Ti6SnN [R-3m] | r2SCAN meta-GGA | Vzz at the Ti nucleus: -4.38 ×10²¹ V/m² | EFG asymmetry parameter η at the Ti site: 0.66 | magnitude of e²qQ/h at the Ti site: 26.2 MHz | highest zero-field quadrupole resonance frequency of the Ti nuclei: 5.35 MHz | Vzz at the Sn nucleus: 8.34 ×10²¹ V/m² | EFG asymmetry parameter η at the Sn site: 0.00
Sr2AlIrO6 [Fm-3m] | r2SCAN meta-GGA | Vzz at the Sr nucleus: 0.04 ×10²¹ V/m² | EFG asymmetry parameter η at the Sr site: 0.00 | magnitude of e²qQ/h at the Sr site: 0.295 MHz | highest zero-field quadrupole resonance frequency of the Sr nuclei: 0.049 MHz | Vzz at the Al nucleus: -0.02 ×10²¹ V/m² | Vzz at the O nucleus: 9.49 ×10²¹ V/m²
YBO2Te [Cmc2_1] | r2SCAN meta-GGA | Vzz at the Y nucleus: -6.58 ×10²¹ V/m² | EFG asymmetry parameter η at the Y site: 0.58 | Vzz at the B nucleus: 2.49 ×10²¹ V/m² | EFG asymmetry parameter η at the B site: 0.54 | magnitude of e²qQ/h at the B site: 2.44 MHz | highest zero-field quadrupole resonance frequency of the B nuclei: 1.28 MHz
YCu8Ga4 [I4/mmm] | r2SCAN meta-GGA | Vzz at the Ga nucleus: -3.60 ×10²¹ V/m² | EFG asymmetry parameter η at the Ga site: 0.44 | magnitude of e²qQ/h at the Ga site: 14.9 MHz | highest zero-field quadrupole resonance frequency of the Ga nuclei: 7.68 MHz